| formula | symmetry | case | theory | calculated energy band gap [eV] |
|---|---|---|---|---|
| rhombohedral InGa2AlO6 | R-3, rhombohedral | - | DFT-LDA | 2.61 |
| La2AgCu | P4/mmm | (110) surface, 13.1 Å film | r2SCAN meta-GGA | 0.00 |